Computed values

Mg3Zn2O5 in R-3m, at 2 GPa | LDA | electron effective mass: 0.32 mₑ
Sr2ZrSnO6 in I4/m | LDA | electron effective mass: 0.51 mₑ
KLaHf2O6 in Pmm2 | r2SCAN | electron effective mass: 0.67 mₑ
ordered Cs0.5Rb0.5Cl in P-3m1 | PBEsol | electron effective mass: 0.41 mₑ
GaAl2N3 in Cm, +0.75% biaxial strain parallel to (010) | PBEsol | electron effective mass: 0.26 mₑ
In4Al3P3As4 in R3m | PBE (remark: doubtful: the gap is so narrow that the bands may be inverted) | electron effective mass: 0.04 mₑ
Li2HfWO6 in R3, constrained to the Li2TiWO6 lattice | PBE (remark: doubtful) | electron effective mass: 1.57 mₑ
ordered In0.25Sc0.75N in Pmm2, +3% biaxial strain parallel to (001) | PBE | electron effective mass: 0.36 mₑ
V2O5, sheet, uniaxial ε = +1.2% along the shortest lattice translation | PBE | electron effective mass: 2.22 mₑ
ordered GaSe0.5S0.5, sheet | PBE | electron effective mass: 0.19 mₑ
ordered Pb3Hg0.5Zn0.5Se4 in P2/m, -1.2% biaxial strain parallel to (001) | PBE | electron effective mass: 0.17 mₑ
Ga4Al3As6P in I-4m2 | r2SCAN | electron effective mass: 0.15 mₑ
Ge3Hf3N8 in P-6, -3% biaxial strain in the (0001) plane | PBEsol | electron effective mass: 0.31 mₑ
NaAuF4 in I4/mcm, +2% biaxial strain in the (110) plane, other dimensions held | PBEsol (remark: doubtful) | electron effective mass: 2.64 mₑ
PbCd2SSe2 in P-3m1 | PBE (remark: doubtful: the gap is so narrow that the bands may be inverted) | electron effective mass: 0.20 mₑ
CuAu-I Ga0.5Al0.5As, -1% biaxial strain parallel to (001) | rSCAN | electron effective mass: 0.16 mₑ
ordered NaBr0.75Cl0.25 in Pm-3m, under biaxial strain of +2% in the (001) plane, other dimensions fixed | LDA | electron effective mass: 0.31 mₑ
cubic KCdF3 in Pm-3m | PBE+D4 | electron effective mass: 0.45 mₑ
Cs2Se in P63/mmc, pressure: 0.5 GPa | WC | electron effective mass: 0.25 mₑ
ordered Sn1.5Ge0.5SiN4 in Pm, +1.5% [010] uniaxial strain | optB88-vdW | electron effective mass: 0.23 mₑ
ordered In1.5Al0.5O3 in R3 | LDA | electron effective mass: 0.20 mₑ
AgNaClBr in P3m1 | PBE | electron effective mass: 0.35 mₑ
GaAl3N4 in Cm, +0.5% biaxial strain in the (001) plane | r2SCAN | electron effective mass: 0.28 mₑ
GeSSe in P3m1 | r2SCAN+D3(BJ) (remark: doubtful: the gap is so narrow that the bands may be inverted) | electron effective mass: 0.33 mₑ